First-principles data

- Ca2BiBr (R-3m), -1% uniaxial deformation along [0001]: PET-OMat-S (machine-learned potential) (remark: without LO-TO splitting) highest zone-center phonon 188 cm-1
- GePb2Te3 (P-3m1): DFT (r2SCAN) (remark: without LO-TO splitting) highest zone-center phonon 139 cm-1
- InGaSTe (P-3m1), -1.5% isotropic strain within the (0001) plane: PET-MAD-S 1.6+D3(BJ) (machine-learned potential) (remark: without LO-TO splitting) highest zone-center phonon 302 cm-1
- AgIr2Sn2 (P-3m1): hybrid DFT (HSE06) (remark: without LO-TO splitting) highest zone-center phonon 189 cm-1
- Ti4W (I4/m): DFT-PBEsol (remark: without LO-TO splitting) highest zone-center phonon 261 cm-1
- MgZn3Zr4Rh4 (I4mm), -0.8% uniaxial deformation along [001]: DFT-PBEsol (remark: without LO-TO splitting) highest zone-center phonon 322 cm-1
- InGa2AlSb2As2 (Cm), -1% uniaxial deformation along [001]: DFT-PBEsol (remark: without LO-TO splitting) highest zone-center phonon 338 cm-1
- Pt2S3Te (P3m1), -1.5% isotropic strain within the (0001) plane: HSE06+D3(BJ) (remark: doubtful: it relaxed to a cell whose proportions differ from the given one's by over 8%; without LO-TO splitting) highest zone-center phonon 358 cm-1
- In3AlP2As2 (C2): DFT-PBEsol (remark: without LO-TO splitting) highest zone-center phonon 407 cm-1
- CdZrIrNi (F-43m): hybrid DFT (HSE06) (remark: without LO-TO splitting) highest zone-center phonon 192 cm-1
- PtSi2 (Fm-3m): MACE-MPA-0 (machine-learned potential) (remark: without LO-TO splitting) highest zone-center phonon 241 cm-1
- ZrGe4SiN8 (R3m): PET-OMat-S (machine-learned potential) (remark: without LO-TO splitting) highest zone-center phonon 854 cm-1
- CaTiV2O8 (I-4m2): DFT-PBEsol (remark: without LO-TO splitting) highest zone-center phonon 919 cm-1
- Ti3Ru (Immm), -1% isotropic strain within the (001) plane: DFT (r2SCAN) (remark: without LO-TO splitting) highest zone-center phonon 293 cm-1
- CsMgAs (P4/nmm): DFT (r2SCAN) (remark: without LO-TO splitting) highest zone-center phonon 289 cm-1
- EuMgZnAl (F-43m), P = 1.5 GPa: hybrid DFT (HSE06) (remark: without LO-TO splitting) highest zone-center phonon 235 cm-1
- LaBiAl2O6 (Imm2), -3% uniaxial deformation along [100]: DFT-PBEsol (remark: without LO-TO splitting) highest zone-center phonon 752 cm-1
- HgZn3SeTe3 (Pmm2), [100]–[010] shear strain: +1.12%: DFT (r2SCAN) (remark: without LO-TO splitting) highest zone-center phonon 192 cm-1
- Mg3Hf2TiIr3Al3 (Imm2): DFT (r2SCAN) (remark: without LO-TO splitting) highest zone-center phonon 390 cm-1
- dinickel germanide (P6_3/mmc): PET-OMat-S (machine-learned potential) (remark: without LO-TO splitting) highest zone-center phonon 292 cm-1
- CaLaRu2Sn2 (P4mm), +4.5% isotropic strain within the (001) plane: DFT-PBEsol (remark: without LO-TO splitting) highest zone-center phonon 194 cm-1
- RbLi2Bi (Fm-3m): PET-OMAD-S (machine-learned potential) (remark: without LO-TO splitting) highest zone-center phonon 213 cm-1
- TiSi5C6 (P3m1): PET-OMAD-S (machine-learned potential) (remark: without LO-TO splitting) highest zone-center phonon 882 cm-1
- InAl3N2As2 (P3m1), P = 10 GPa: hybrid DFT (HSE06) (remark: without LO-TO splitting) highest zone-center phonon 757 cm-1